Simulation summary

compound & symmetry & method & volume [Å³/atom] \\
\hline
Ag3In5Sn3Sb & Amm2 & DFT-LDA & 25.1 \\
Ga2InN3 & I4/mmm & PET-OMat-S (machine-learned potential) & 11.0 \\